Calculations on Na6TiBr8 (R-3m) with r2SCAN+U+rVV10 yield a mh (∥ ab) of 13 m_e and a hole eff. mass (c direction) of 33 m_e.
Calculations on monoclinic CaCeY2N4 (No. 10) with r2SCAN yield a hole effective mass along [010] of 0.70 m_e, an effective mass of holes in a direction inclined at 9° to [101] of 0.83 m_e and an effective mass of holes in a direction inclined at 9° to [10−1] of 0.98 m_e.
Calculations on monoclinic Tl3AcU2Te6 (No. 12) with r2SCAN+rVV10 yield a m*h,a of 1.3 m_e and a hole effective mass along [010] of 1.3 m_e.
Calculations on trigonal HfZr2Se6 (No. 164) with r2SCAN+rVV10 yield a mh (∥ ab) of 1.4 m_e and a hole eff. mass (c direction) of 0.24 m_e.